Simulation summary

* orthorhombic Nb₃N (Pnma), dilute B impurity: r2SCAN meta-GGA heat of solution of B on N's site -0.45 eV, heat of solution of B on N's site at saturation 1.34 eV, change of volume by one atom of B on N's site 3.2 Å³